Calculations on HCOOH* → CHOH* + O* on Ir(111) at an hfac precoverage of 1.9 nm⁻² (1.61 nm² cell, hfac: hexafluoroacetylacetonate) with harmonic transition-state theory on RPBE//rev-vdW-DF2 yield a log10 of the backward rate constant in s⁻¹ (300 °C, per site at unit coverages) of 6.9.